DFT (r2SCAN) gives YAgCr2O8 (space group I-4) (absolute temperature 300 K) an a-axis κph within one 100 nm crystallite of 2.1 W m-1 K-1, a κL along b in a single 100 nm grain of 2.1 W m-1 K-1 and an intragrain lattice thermal conductivity along c for a grain size of 100 nm of 1.5 W m-1 K-1.